Crystal & Symmetry & System & Method & Result \\
\hline
ScCa2BiO6 & P4/mmm & - & LDA & calculated min. direct gap 0.322 eV \\
K3Cl2I & P-6m2 & under an applied pressure of 6 GPa & LDA & lowest zone-centre optic mode frequency (negative when imaginary) 79.17 cm-1; ε∞ (isotropic average) 3.092 \\
ScAlBN3 & P3m1 & - & AM05 & mean atomic volume 10 A^3/atom \\
GaAlN2 & P3m1 & under biaxial strain of +2% in the (0001) plane, other dimensions fixed & GGA-PBE & calculated bandgap energy 2.1 eV \\